Calculated properties

| Formula | Space group | Functional | Result |
|---|---|---|---|
| CaFr$_2$I$_2$Cl$_2$ | I4/mmm | r2SCAN+rVV10 | per-atom electron population of the occupied I(5p) states 5.7; band center ε_5p − E$_{VBM}$ of occupied I states -0.44 eV; per-atom electron population of the occupied Cl(3p) states 5.8; band center ε_3p − E$_{VBM}$ of occupied Cl states -2.14 eV |
| NbScLaNaO$_6$ | C2/m | r2SCAN meta-GGA | per-atom electron population of the occupied La(5d) states 1.1; band center ε_5d − E$_{VBM}$ of occupied La states -2.36 eV; per-atom electron population of the occupied La(4f) states 0.2; band center ε_4f − E$_{VBM}$ of occupied La states -1.33 eV; per-atom electron population of the occupied Sc(3d) states 1.2; band center ε_3d − E$_{VBM}$ of occupied Sc states -2.52 eV |
| KFe$_2$HSe$_4$O$_{12}$ | P2 | r2SCAN+U | per-atom electron population of the occupied Se(4p) states 2.1; band center ε_4p − E$_{VBM}$ of occupied Se states -4.89 eV; per-atom electron population of the occupied O(2p) states 5.0; band center ε_2p − E$_{VBM}$ of occupied O states -2.88 eV |
| NpLiK$_2$S$_4$ | P2/m | r2SCAN meta-GGA | per-atom electron population of the occupied K(3p) states 6.0; band center ε_3p − E$_{VBM}$ of occupied K states -13.40 eV; per-atom electron population of the occupied Np(6d) states 2.5; per-atom electron population of the occupied Np(5f) states 3.9; band center ε_5f − E$_{VBM}$ of occupied Np states -1.12 eV; per-atom electron population of the occupied S(3p) states 4.7 |
| Bi2AlSe2BrCl4 | P-1, #2 | r2SCAN+rVV10 | per-atom electron population of the occupied Br(4p) states 5.5; band center ε_4p − E$_{VBM}$ of occupied Br states -2.12 eV; per-atom electron population of the occupied Cl(3p) states 5.5; band center ε_3p − E$_{VBM}$ of occupied Cl states -2.72 eV |
| Ga$_9$Ag$_2$Ca$_3$ | Immm | r2SCAN meta-GGA | per-atom electron population of the occupied Ag(4d) states 9.7; occupied Ag 4d band center relative to the Fermi level -5.58 eV; per-atom electron population of the occupied Ga(4s) states 1.1; occupied Ga 4s band center relative to the Fermi level -6.76 eV; per-atom electron population of the occupied Ga(4p) states 2.4; occupied Ga 4p band center relative to the Fermi level -3.32 eV |
| Ca2Pt3AgSn4 | P-4m2 | r2SCAN meta-GGA | per-atom electron population of the occupied Pt(5d) states 9.1; occupied Pt 5d band center relative to the Fermi level -3.55 eV; per-atom electron population of the occupied Ag(4d) states 9.8; occupied Ag 4d band center relative to the Fermi level -5.43 eV; per-atom electron population of the occupied Sn(5s) states 1.5; occupied Sn 5s band center relative to the Fermi level -7.83 eV |
| Pt$_4$AcCe$_2$ | Immm | r2SCAN meta-GGA | per-atom electron population of the occupied Ac(5f) states 0.4; occupied Ac 5f band center relative to the Fermi level -2.96 eV; per-atom electron population of the occupied Pt(5d) states 8.9; occupied Pt 5d band center relative to the Fermi level -3.30 eV |
| Al$_2$PtCaSi | I4mm | r2SCAN meta-GGA | per-atom electron population of the occupied Pt(5d) states 9.1; occupied Pt 5d band center relative to the Fermi level -4.12 eV; per-atom electron population of the occupied Al(3p) states 2.2; occupied Al 3p band center relative to the Fermi level -4.07 eV; per-atom electron population of the occupied Si(3p) states 3.4; occupied Si 3p band center relative to the Fermi level -3.09 eV |
| Co$_2$YLaSi$_4$ | Pm | r2SCAN meta-GGA | per-atom electron population of the occupied La(5d) states 2.5; occupied La 5d band center relative to the Fermi level -2.86 eV; per-atom electron population of the occupied La(4f) states 0.2; occupied La 4f band center relative to the Fermi level -1.98 eV; per-atom electron population of the occupied Y(4d) states 2.2; occupied Y 4d band center relative to the Fermi level -2.79 eV |
| IrNdGe | Pnma | r2SCAN meta-GGA | per-atom electron population of the occupied Nd(5d) states 2.2; occupied Nd 5d band center relative to the Fermi level -2.66 eV; per-atom electron population of the occupied Ir(5d) states 8.1; occupied Ir 5d band center relative to the Fermi level -2.61 eV; per-atom electron population of the occupied Ge(4s) states 1.4; occupied Ge 4s band center relative to the Fermi level -9.12 eV |
| AlZn$_4$Ca$_5$ | P4/mmm | r2SCAN meta-GGA | per-atom electron population of the occupied Zn(3d) states 10; occupied Zn 3d band center relative to the Fermi level -7.14 eV; per-atom electron population of the occupied Al(3p) states 3.0; occupied Al 3p band center relative to the Fermi level -1.44 eV |
| In2Nb3F9 | C2/m | r2SCAN meta-GGA | per-atom electron population of the occupied In(5s) states 1.7; band center ε_5s − E$_{VBM}$ of occupied In states -3.18 eV; per-atom electron population of the occupied In(5p) states 0.5; band center ε_5p − E$_{VBM}$ of occupied In states -4.81 eV; per-atom electron population of the occupied Nb(4d) states 3.2; band center ε_4d − E$_{VBM}$ of occupied Nb states -3.41 eV |
| TaInBa$_2$S$_6$ | P2$_1$/c | r2SCAN+rVV10 | per-atom electron population of the occupied S(3p) states 4.9; band center ε_3p − E$_{VBM}$ of occupied S states -1.83 eV |
| Zr2Pd2In | P4/mbm | r2SCAN meta-GGA | per-atom electron population of the occupied In(5p) states 2.4; occupied In 5p band center relative to the Fermi level -2.66 eV |
| HoI$_3$O$_9$ | P2$_1$/c | r2SCAN meta-GGA | per-atom electron population of the occupied Ho(5d) states 1.1; band center ε_5d − E$_{VBM}$ of occupied Ho states -3.17 eV; per-atom electron population of the occupied I(5p) states 2.2; band center ε_5p − E$_{VBM}$ of occupied I states -4.91 eV; per-atom electron population of the occupied O(2p) states 4.9; band center ε_2p − E$_{VBM}$ of occupied O states -2.14 eV |